{"compound": "Mn(EtCp)2 adsorbed on bare Cu(111)", "system": "coverage 0.67 per nm², intact", "method": "rev-vdW-DF2", "remark": "the same calculation in r2SCAN+rVV10 missed its lab check", "E_slab+ads − E_slab − E_ads,free [eV]": -1.02}
{"compound": "CH3N(CH3)CH2C(CH3)O* on Al-terminated θ-CuAl2(001)", "method": "optB88-vdW//rev-vdW-DF2", "remark": "the same calculation in rev-vdW-DF2 missed its lab check", "chemisorption or physisorption energy (negative if bound) [eV]": -3.08, "ΔEf [CH4(g)/H2O(g)/NH3(g)/H2(g) reference] [eV]": 2.26}
{"compound": "NH2 adsorbed on bare β-Mo2N(001)", "system": "coverage 0.69 per nm², intact", "method": "r²SCAN+rVV10", "remark": "this method missed its lab check; the surface is metastable, as it has a lower form", "E_slab+ads − E_slab − E_ads,free [eV]": -3.49}
{"compound": "NMe3 adsorbed on β-Si3N4(0001) with 6.0 NH2 and 6.0 NH per nm²", "system": "coverage 0.67 per nm², intact", "method": "HSE06-D3//r²SCAN+rVV10", "remark": "not checked against measurements", "E_slab+ads − E_slab − E_ads,free [eV]": -0.40}